ZnCoRuTa (F-43m), neutral vacancy on the Ru sublattice (VRu), 32-atom host supercell by DFT (r2SCAN) => DOS near EF (about ±0.4 eV) 0.315 states/eV per atom
Pd5Ba (P6/mmm), Zn on the Pd site (ZnPd) (8-fold site), 1 out of 30 by GAM => DOS near EF (about ±0.4 eV) 0.847 states/eV per atom
PtV7 (Im-3m), Ni on the Pt site (Ni(Pt)), 1 out of 4 by hybrid DFT (HSE06) => DOS near EF (about ±0.4 eV) 0.826 states/eV per atom
AlTa2 (I41/amd), Ti on the Ta site (TiTa) (next to 6 Al and 6 Ta), 1 out of 16 by DFT (r2SCAN) => DOS near EF (about ±0.4 eV) 0.493 states/eV per atom
ordered InSbSe1.5Te1.5 (P1), Bi on the Te site (BiTe) (site 3 of 3), 1 out of 9 by HSE06+D3(BJ) => DOS near EF (about ±0.4 eV) 0.219 states/eV per atom
La2Ru3RhGe4 (P-4m2), neutral Ge vacancy (next to 1 Ge and 4 Ru), 30-atom cell by DFT (r2SCAN) => DOS near EF (about ±0.4 eV) 0.546 states/eV per atom
Ti3Ta5C8 (R3m), Si on the C site (SiC) (site 8 of 8), 12.5% Si doping by N12 => DOS near EF (about ±0.4 eV) 0.379 states/eV per atom
Cr2YSrO8 (I-4m2) by DFT (r2SCAN) => DOS near EF (about ±0.4 eV) 0.362 states/eV per atom, spin polarization ratio near the Fermi energy 96.03 %, highest spin moment of any atom 0.477 μ_B
In3Cu2Co (C2/m) by hybrid DFT (HSE06) => DOS near EF (about ±0.4 eV) 0.279 states/eV per atom
AgAuSn8 (P2/c) by DFT (LDA) => DOS near EF (about ±0.4 eV) 0.437 states/eV per atom
TiWZr2Te8 (P-1), Ta on the Zr site (TaZr), 1 out of 6 by optB88-vdW => DOS near EF (about ±0.4 eV) 0.528 states/eV per atom
Heusler AlNi2Ti by DFT-PBEsol => DOS near EF (about ±0.4 eV) 0.770 states/eV per atom
Sc6As5Te (C2/m), neutral antisite Te on the As sublattice (TeAs) (site 1 of 3), 36-atom host supercell by r2SCAN+D3(BJ) (remark: doubtful: the average over energy may be far from the value at the Fermi level itself, and can even change the other way) => DOS near EF (about ±0.4 eV) 0.252 states/eV per atom
ordered Ta0.5Nb0.5As0.125P0.875 (Cm), Zr on the Ta site (ZrTa) (site 2 of 4), 1 out of 8 by r2SCAN-L => DOS near EF (about ±0.4 eV) 0.342 states/eV per atom
AlTi3C (R-3m), In on the Al site (InAl), 1 out of 7 by DFT (r2SCAN) => DOS near EF (about ±0.4 eV) 0.652 states/eV per atom
D022 NbAl3 (I4/mmm) by LDA (VWN) => DOS near EF (about ±0.4 eV) 0.183 states/eV per atom
L12 Ni3Sn (Pm-3m) by r2SCAN+rVV10 => DOS near EF (about ±0.4 eV) 0.761 states/eV per atom
InCaB2O6 (R-3), C on the B site (CB), 1 out of 8 by DFT-PBEsol => DOS near EF (about ±0.4 eV) 0.411 states/eV per atom
TaMoS4 (R3m), Bi substituting for Ta, 1 in 4 by DFT (r2SCAN) => DOS near EF (about ±0.4 eV) 0.187 states/eV per atom
CuBa2N2 (I4/mmm) by SCAN+rVV10 => DOS near EF (about ±0.4 eV) 0.581 states/eV per atom
Pd7Pt2 (P-31m), neutral vacancy on the Pd sublattice (VPd) (next to 10 Pd and 2 Pt), 27-atom host supercell by r2SCAN+SOC => DOS near EF (about ±0.4 eV) 1.518 states/eV per atom
MnScLi2Se4 (P2/m), Bi on the Se site (BiSe) (next to 3 Li, 2 Mn and 1 Sc), 1 out of 16 by DFT-PBEsol => DOS near EF (about ±0.4 eV) 0.241 states/eV per atom, spin polarization ratio near the Fermi energy 54.99 %, total spin moment per cell 15.05 μ_B, highest spin moment of any atom 3.967 μ_B
Ga9Cu2Y3 (C2/m) by hybrid DFT (HSE06) => DOS near EF (about ±0.4 eV) 0.294 states/eV per atom
NiLaSiN (P4/nmm), P on the N site (PN), 1 out of 8 by SCAN+rVV10 => DOS near EF (about ±0.4 eV) 0.453 states/eV per atom